Simulation summary

When one H2 molecule in amorphous SiO2 of ordinary density, built by bond switching (at one cell's bottleneck, in a ring of 9 Si and 9 O atoms, centred 2.13 Å from the nearest atom of the undisturbed glass, closest contact H to O 2.24 Å) is calculated with r2SCAN on r2SCAN+rVV10 geometries (remark: the same calculation in r2SCAN+rVV10 missed its lab check on average over such films; the glass is a bond-switching model), the energy barrier for permeation from the gas phase to the highest saddle point on the most favourable path through the glass is 0.50 eV and the diffusion barrier (highest point on the lowest-barrier path through the glass, relative to the lowest-energy site) is 0.54 eV.